Simulation summary

Compound; Symmetry; Case; Theory; Result
Li2In4Se4S; P-3m1; -; an independent-particle absorption spectrum (r2SCAN, shifted to HSE06's gap); "calculated absorption onset offset E_onset − Eg 0.34 eV; Δn at 589 nm 0.214; RI at 589 nm 2.88"
Bi12SnO20; I23, cubic; (211) surface; r²SCAN; surface formation energy 0.55 J/m2
L10 NiPd; -; -; r²SCAN; net spin moment 0.60 μ_B/atom
BaPb4Te5; Immm, orthorhombic; -; r²SCAN; "density 7.24 g/cm³; energy above the lowest-energy combination of other phases 22 meV per atom; crystal binding energy relative to isolated atoms 3.27 eV/atom"